r²SCAN + T-matrix and Boltzmann transport run on beta-Ga2O3 in C2/m, vanadium substituting for Ga, octahedral Ga site, +2 charge state, free-carrier scattering neglected, defect concentration 1×10²⁰ cm⁻³ (remark: this method missed its lab check on dopants that give free carriers; the defect's scattering is probably a little low; the change in the bonds probably reaches beyond the atoms calculated; the longest shear waves are probably too slow) finished: average defect scattering rate of 1 THz phonons from the force-constant difference alone = 0.86 ns⁻¹
PBEsol (partly with r²SCAN force constants) + T-matrix and Boltzmann transport run on B4 ZnO, Mn_Zn, neutral charge state, spin moment 5 μ_B, defect density 1×10²⁰ cm⁻³ (remark: the same calculation in r2SCAN missed its lab check; leaves out scattering by the defect's spin or reorientation; the longest shear waves are probably too slow) finished: average defect scattering rate of 0.5 THz phonons from the force-constant difference alone = 0.0099 ns⁻¹, average defect scattering rate of 1 THz phonons from the force-constant difference alone = 0.15 ns⁻¹
HSE06 (partly with r²SCAN force constants) + T-matrix and Boltzmann transport run on zinc-blende Ge0.5Si0.5, Cd_Si, ordered model, q = -2, n_def = 1×10²⁰ cm⁻³, without phonon-carrier scattering (remark: the same calculation in r2SCAN missed its lab check on dopants that give free carriers; the real, disordered material conducts heat much less well) finished: average defect scattering rate of 0.5 THz phonons from the force-constant difference alone = 0.017 ns⁻¹, average defect scattering rate of 1 THz phonons from the force-constant difference alone = 0.29 ns⁻¹, average defect scattering rate of 1.5 THz phonons from the force-constant difference alone = 1.9 ns⁻¹, average defect scattering rate of 2 THz phonons from the force-constant difference alone = 16 ns⁻¹, average defect scattering rate of 3 THz phonons from the force-constant difference alone = 120 ns⁻¹, average defect scattering rate of 4 THz phonons from the force-constant difference alone = 66 ns⁻¹
HSE06 (partly with r²SCAN force constants) + T-matrix and Boltzmann transport run on zinc-blende ZnSe, Si_Zn, +2 charge state, 1 × 10²⁰ defects per cm³, excluding phonon scattering by free carriers (remark: the same calculation in r2SCAN missed its lab check on dopants that give free carriers; the defect's scattering is probably a little low) finished: average defect scattering rate of 0.5 THz phonons from the force-constant difference alone = 0.028 ns⁻¹, average defect scattering rate of 1 THz phonons from the force-constant difference alone = 0.60 ns⁻¹, average defect scattering rate of 1.5 THz phonons from the force-constant difference alone = 11 ns⁻¹, average defect scattering rate of 2 THz phonons from the force-constant difference alone = 73 ns⁻¹, average defect scattering rate of 3 THz phonons from the force-constant difference alone = 56 ns⁻¹
r²SCAN + T-matrix and Boltzmann transport run on rutile SnO2 in P42/mnm, Be_Sn, off-centre Be configuration, q = -2, n_def = 1 × 10^20 cm^-3, phonon–electron scattering omitted (remark: this method missed its lab check on dopants that give free carriers; the defect's scattering is probably a little low) finished: average defect scattering rate of 1.5 THz phonons from the force-constant difference alone = 9.4 ns⁻¹, average defect scattering rate of 2 THz phonons from the force-constant difference alone = 110 ns⁻¹, average defect scattering rate of 3 THz phonons from the force-constant difference alone = 120 ns⁻¹, average defect scattering rate of 4 THz phonons from the force-constant difference alone = 94 ns⁻¹, average defect scattering rate of 6 THz phonons from the force-constant difference alone = 130 ns⁻¹, average defect scattering rate of 8 THz phonons from the force-constant difference alone = 110 ns⁻¹
r²SCAN + T-matrix and Boltzmann transport run on 3C-SiC in F-43m, Cr on C's site, charge +2, 2 unpaired electrons, Cr relaxed off the site, like an interstitial beside a vacancy, no free-carrier scattering, 1e20 defects/cm³ (remark: this method missed its lab check on dopants that give free carriers; the defect's scattering is probably a little low; leaves out scattering by the defect's spin or reorientation; rough, as a distortion around the defect is nearly unstable; the force constants are rough) finished: average defect scattering rate of 2 THz phonons from the force-constant difference alone = 1.9 ns⁻¹, average defect scattering rate of 3 THz phonons from the force-constant difference alone = 26 ns⁻¹, average defect scattering rate of 4 THz phonons from the force-constant difference alone = 310 ns⁻¹, average defect scattering rate of 6 THz phonons from the force-constant difference alone = 160 ns⁻¹, average defect scattering rate of 8 THz phonons from the force-constant difference alone = 220 ns⁻¹, average defect scattering rate of 12 THz phonons from the force-constant difference alone = 180 ns⁻¹
PBEsol (partly with r²SCAN force constants) + T-matrix and Boltzmann transport run on bixbyite In2O3 in Ia-3, Se_O, defect charge +4, off-center Se resembling an interstitial next to a vacancy, scattering by free carriers excluded, 1e20 defects per cm³ (remark: the same calculation in r2SCAN missed its lab check on dopants that give free carriers; the defect's scattering is probably a little low) finished: average defect scattering rate of 0.5 THz phonons from the force-constant difference alone = 0.45 ns⁻¹, average defect scattering rate of 1 THz phonons from the force-constant difference alone = 9.5 ns⁻¹, average defect scattering rate of 1.5 THz phonons from the force-constant difference alone = 100 ns⁻¹, average defect scattering rate of 2 THz phonons from the force-constant difference alone = 210 ns⁻¹, average defect scattering rate of 3 THz phonons from the force-constant difference alone = 180 ns⁻¹, average defect scattering rate of 4 THz phonons from the force-constant difference alone = 170 ns⁻¹
PBEsol (partly with r²SCAN force constants) + T-matrix and Boltzmann transport run on zinc-blende AlP in F-43m, Fe_Al, neutral charge state, spin moment 5 μ_B, defect density 1×10²⁰ cm⁻³ (remark: the same calculation in r2SCAN missed its lab check; leaves out scattering by the defect's spin or reorientation) finished: average defect scattering rate of 1 THz phonons from the force-constant difference alone = 0.070 ns⁻¹, average defect scattering rate of 1.5 THz phonons from the force-constant difference alone = 0.40 ns⁻¹, average defect scattering rate of 2 THz phonons from the force-constant difference alone = 1.4 ns⁻¹, average defect scattering rate of 3 THz phonons from the force-constant difference alone = 10 ns⁻¹, average defect scattering rate of 4 THz phonons from the force-constant difference alone = 29 ns⁻¹, average defect scattering rate of 6 THz phonons from the force-constant difference alone = 41 ns⁻¹
HSE06 (partly with r²SCAN force constants) + T-matrix and Boltzmann transport run on c-Si, Cu_i, charge-neutral paramagnetic centers with 1 unpaired electron, N_def = 1×10^20 cm^-3 (remark: the same calculation in r2SCAN missed its lab check; leaves out scattering by the defect's spin or reorientation) finished: average defect scattering rate of 1 THz phonons from the force-constant difference alone = 0.033 ns⁻¹, average defect scattering rate of 1.5 THz phonons from the force-constant difference alone = 0.18 ns⁻¹, average defect scattering rate of 2 THz phonons from the force-constant difference alone = 0.71 ns⁻¹, average defect scattering rate of 3 THz phonons from the force-constant difference alone = 16 ns⁻¹, average defect scattering rate of 4 THz phonons from the force-constant difference alone = 59 ns⁻¹, average defect scattering rate of 6 THz phonons from the force-constant difference alone = 19 ns⁻¹
r²SCAN + T-matrix and Boltzmann transport run on ZnInGaO4 in R3m, Fe on In's site, ordered model, charge +2, 3 unpaired electrons, no free-carrier scattering, 1e20 defects/cm³ (remark: this method missed its lab check on dopants that give free carriers; the defect's scattering is probably a little low; leaves out scattering by the defect's spin or reorientation; the change in the bonds probably reaches beyond the atoms calculated; the real, disordered material conducts heat much less well) finished: average defect scattering rate of 1.5 THz phonons from the force-constant difference alone = 3.4 ns⁻¹
r²SCAN + T-matrix and Boltzmann transport run on zinc-blende GaSb in F-43m, Fe_Ga, 1 × 10^20 defects per cm^3, each with charge -1 and 4 unpaired electrons, no phonon scattering by free carriers (remark: this method missed its lab check on dopants that give free carriers; the defect's scattering is probably a little low; leaves out scattering by the defect's spin or reorientation) finished: average defect scattering rate of 0.5 THz phonons from the force-constant difference alone = 0.10 ns⁻¹, average defect scattering rate of 1 THz phonons from the force-constant difference alone = 2.5 ns⁻¹, average defect scattering rate of 1.5 THz phonons from the force-constant difference alone = 25 ns⁻¹, average defect scattering rate of 2 THz phonons from the force-constant difference alone = 28 ns⁻¹, average defect scattering rate of 3 THz phonons from the force-constant difference alone = 2.4 ns⁻¹
PBEsol (partly with r²SCAN force constants) + T-matrix and Boltzmann transport run on c-BAs, Ti_B, defect charge -1, 2S = 2, off-center Ti (vacancy-interstitial-like geometry), n_def = 1×10²⁰ cm⁻³, phonon-carrier scattering not included (remark: the same calculation in r2SCAN missed its lab check on dopants that give free carriers; leaves out scattering by the defect's spin or reorientation; from a small supercell, whose images affect the defect strongly; sensitive to a small gap between the defect's levels) finished: average defect scattering rate of 1.5 THz phonons from the force-constant difference alone = 1.1 ns⁻¹, average defect scattering rate of 2 THz phonons from the force-constant difference alone = 5.5 ns⁻¹, average defect scattering rate of 3 THz phonons from the force-constant difference alone = 180 ns⁻¹, average defect scattering rate of 4 THz phonons from the force-constant difference alone = 120 ns⁻¹, average defect scattering rate of 6 THz phonons from the force-constant difference alone = 160 ns⁻¹, average defect scattering rate of 8 THz phonons from the force-constant difference alone = 100 ns⁻¹